Compound; Theory; Remark; Result
a-S0.61Se0.23Ge0.16; r2SCAN+rVV10; a learned potential made the glass; "density 2.873 g/cm³; Young's modulus 11.0 GPa; mean coordination 2.32; mean bond length 2.218 Å; formation energy -0.0772 eV/atom"
Fe0.8B0.12Hf0.08 metallic glass; DFT (r2SCAN); a learned potential made the glass; "density 8.411 g/cm³; mean coordination 12.2; mean bond length 2.559 Å; formation energy 0.0458 eV/atom"
a-Bi0.46Al0.4Te0.14O1.57; r2SCAN+rVV10; a learned potential made the glass; "density 6.433 g/cm³; Young's modulus 65.0 GPa; mean coordination of the cations 4.69; mean bond length 2.066 Å; formation energy -2.03 eV/atom"
a-Hf0.58Ti0.21Si0.11Y0.1O1.95; r2SCAN+rVV10; a learned potential made the glass; "density 7.178 g/cm³; Young's modulus 126 GPa; mean coordination of the cations 6.01; mean bond length 2.058 Å; formation energy -3.56 eV/atom"
amorphous Sn48Zn38Ga14 oxide; r2SCAN+rVV10; a learned potential made the glass; "density 6.163 g/cm³; Young's modulus 117 GPa; mean coordination of the cations 5.16; mean bond length 2.023 Å; formation energy -1.74 eV/atom"
amorphous Ge77Ga23 oxide; r2SCAN+rVV10; a learned potential made the glass; "density 4.066 g/cm³; Young's modulus 56.1 GPa; mean coordination of the cations 4.17; mean bond length 1.787 Å; formation energy -1.75 eV/atom"
amorphous In0.52Sn0.36Ge0.12Ox; r2SCAN+rVV10; a learned potential made the glass; "density 6.536 g/cm³; Young's modulus 112 GPa; mean coordination of the cations 5.65; mean bond length 2.090 Å; formation energy -1.77 eV/atom"
a-Hf0.7Y0.3O1.85; r2SCAN+rVV10; a learned potential made the glass; "density 8.216 g/cm³; Young's modulus 140 GPa; mean coordination of the cations 6.39; mean bond length 2.167 Å; formation energy -3.79 eV/atom"
amorphous Si52Sr39Zn9 oxide; r2SCAN+rVV10; a learned potential made the glass; "density 3.631 g/cm³; Young's modulus 62.5 GPa; mean coordination of the cations 5.24; mean bond length 2.177 Å; formation energy -3.07 eV/atom"
amorphous Zr80Nb20 oxide; r2SCAN+rVV10; a learned potential made the glass; "density 5.333 g/cm³; Young's modulus 127 GPa; mean coordination of the cations 6.41; mean bond length 2.105 Å; formation energy -3.48 eV/atom"
a-Si0.5B0.44Al0.06O1.75; r2SCAN+rVV10; a learned potential made the glass; "density 2.076 g/cm³; Young's modulus 46.9 GPa; mean coordination of the cations 3.56; mean bond length 1.533 Å; formation energy -2.79 eV/atom"
a-Se0.48As0.39Ge0.13; r2SCAN+rVV10; a learned potential made the glass; "density 4.410 g/cm³; Young's modulus 17.6 GPa; mean coordination 2.65; mean bond length 2.429 Å; formation energy -0.0625 eV/atom"